Computed values

methylated a-SiO2 (SiOCH model) with 2.8 Si-CH3 and 1.4 OH per nm², reaction CF3COOH → C2HO2F3(CH3)* (in which the surface's Si-C bond parts, with what it took from the surface in brackets), lateral cell area: 1.45 nm² by ωB97M-V//r2SCAN+rVV10 (remark: r2SCAN+rVV10 missed its lab check on barriers; one patch of a glass that a learned potential made; the slab may have a lower form) → activation barrier (from the adsorbed state) 2.82 eV, transition-state energy (relative to the separated reactants) 2.03 eV
Si(100)-(2×1):Cl with one Cl on each dimer atom, etch step (*Si)2SiCl2 → the surface without it + SiCl2(g) (SiCl2 leaving; once the site has reacted with 1 HCl), lateral cell area of 1.18 nm² by RPBE//r2SCAN+rVV10 (remark: r2SCAN+rVV10 missed its lab check on barriers; includes the strain of a crowded layer) → activation barrier 1.71 eV, reverse barrier (from the adsorbed products) 0.13 eV, overall barrier (largest rise from any state to a later one, desorption included) 1.71 eV